Simulation summary

1. CuBiS2 in No. 156, under 2 GPa pressure: GGA-PBEsol a 3.754 Å, c-axis lattice parameter 7.139 Å, calculated density 6.415 g/cm3, mean distance to the closest neighbouring atom 2.355 Å, shortest Bi–neighbor distance in the first coordination shell 2.745 Å, distance from bismuth to the furthest atom in its first coordination sphere 2.758 Å; vs experiment: CuBiS2 (emplectite, Pnma) at ambient pressure: density = 6.38 g/cm³ (298 K, specific gravity)
2. Ta2AsP in No. 44, (001) biaxial strain, ε = -0.75%: GGA-PBE a 3.353 Å, b lattice parameter 3.395 Å, c-axis lattice parameter 11.68 Å, calculated density 11.68 g/cm3, mean distance to the closest neighbouring atom 2.553 Å, shortest As–neighbor distance in the first coordination shell 2.602 Å